Computed values

* PtPdS4, sheet, -3% biaxial strain in its plane: rev-vdW-DF2 electron affinity 5.0 eV
* ZrNBr, 2D sheet: optB88-vdW electron affinity 4.8 eV
* Bi2Te3, 2D sheet, in-plane εxx = εyy = +1%: GGA-PBE electron affinity 4.6 eV
* ordered WS1.5Se0.5, 2D sheet, in-plane εxx = εyy = +3%: GGA-PBEsol (remark: doubtful) electron affinity 4.0 eV
* BiPTa2O4S4, 2D sheet: HSE (remark: doubtful) electron affinity 3.6 eV
* As2S3, 2D sheet, +2% in-plane uniaxial strain perpendicular to the shortest lattice vector: HSE06@PBE electron affinity 3.0 eV
* SbAsSeTe2, 2D sheet, with the lattice vectors of SbScSeTe2: HSE (remark: doubtful) electron affinity 4.1 eV
* Sb2SeTe2, 2D sheet, in-plane εxx = εyy = +1.6%: LDA (remark: doubtful) electron affinity 4.6 eV
* Al2BN3, 2D sheet, in-plane εxx = εyy = +2%: GGA-PBEsol electron affinity 2.3 eV
* ordered W0.25Mo0.75S2, 2D sheet, uniaxial Δa/a0 = +3%, with a the shortest lattice vector: HSE06@PBE electron affinity 4.0 eV
* MoSSe, sheet: GGA-PBEsol (remark: doubtful) electron affinity 4.4 eV
* GaS, 2D sheet, in-plane εxx = εyy = -3%: GGA-PBEsol electron affinity 3.7 eV
* HfSSe, 2D sheet, uniaxial Δa/a0 = +0.8%, with a the shortest lattice vector: HSE electron affinity 4.8 eV
* ordered W0.5Mo0.5Te2, 2D sheet, -1.5% in-plane uniaxial strain perpendicular to the shortest lattice vector: GGA-PBEsol electron affinity 3.6 eV
* ordered W0.5Mo0.5S2, 2D sheet, in-plane εxx = εyy = -1.5%: GGA-PBE electron affinity 3.9 eV
* BiI3, 2D sheet: LAK electron affinity 3.8 eV
* SnSe2, 2D sheet: WC electron affinity 5.2 eV
* VSSe, 2D sheet: HSE (remark: doubtful) electron affinity 5.7 eV
* MoSeTe, 2D sheet: rVV10 electron affinity 4.0 eV
* AuBr, sheet, +6% uniaxial strain in its plane, at right angles to a shortest lattice vector: HSEsol electron affinity 3.0 eV
* CrBr3, 2D sheet: RPBE electron affinity 4.8 eV
* ordered Sn0.5Ge0.5S, 2D sheet, with the lattice vectors of SnGeSe2: rev-vdW-DF2 electron affinity 3.9 eV
* BaBi2Te4, sheet: GGA-PBE electron affinity 4.6 eV
* Hf2ZrSnS8, sheet, on the lattice of Hf2TiSnS8: LDA electron affinity 5.8 eV
* ZrCl2, sheet: HSE06@PBE electron affinity 3.5 eV
* La2GeBr2, 2D sheet: TPSS electron affinity 4.3 eV
* TiSn3S8, sheet, on the lattice of ZrSn3S8: GGA-PBEsol electron affinity 6.0 eV
* AgInI2, 2D sheet, +1.6% uniaxial strain along the shortest lattice vector, other dimensions fixed: HSE06@PBE electron affinity 3.2 eV
* ordered Sn0.5Ge0.5S2, 2D sheet, -1% in-plane uniaxial strain perpendicular to the shortest lattice vector: GGA-PBE electron affinity 5.6 eV
* SnHfO3, sheet: HSE06@PBE electron affinity 1.5 eV
* InGaTe2, sheet: PBE+D3 (remark: doubtful) electron affinity 4.1 eV
* InI, 2D sheet: r²SCAN electron affinity 2.5 eV